Q: What does HISS give for a-SnO$_{2}$ with interstitial H (site-averaged) (remark: a learned potential made the glass; not checked against measurements; only 4 of 18 sites gave a value; in r2SCAN it would probably ionise first at some sites; a larger cell would probably lower r2SCAN's barrier at some sites)?
A: The smallest single-jump barrier for metal-bonded H to form a hydroxyl group, charge state -1 is 0.83 eV.

Task: estimate the r²SCAN result for interstitial O in a non-crystalline In-Ga-Zn mixed oxide (In:Ga:Zn = 3:2:1 by moles of metal) (site-averaged) (remark: a learned potential made the glass; not checked against measurements; it may sooner change its charge at some sites; a lower hop is often missed).
Answer: lowest single-hop barrier (charge -2, the spare oxide ion moves on) 0.78 eV